Calculated properties

According to MACE-MPA-0 (machine-learned potential), CdZrO$_{3}$ (cadmium zirconate) in R32 has an elastic constant C44 of 32.60 GPa, a Poisson's ratio (Hill average) of 0.376, a longitudinal speed of sound in a polycrystal of 5.407 km/s, a transverse speed of sound in a polycrystal of 2.412 km/s and an elastic Debye temperature of 336.9 K.